Calculated properties

Task: estimate the r2SCAN result for MgCdZn2O4 (space group I-42m).
Answer: rms displacement along one axis at 298 K (Mg) 0.087 Å, rms displacement along one axis at 298 K (Cd) 0.100 Å, rms displacement along one axis at 298 K (Zn) 0.093 Å and rms displacement along one axis at 298 K (O) 0.092 Å